Calculated properties

rVV10 gives a sheet of VPtS2Se2 in C2/m (1L) a work function of 5.56 eV.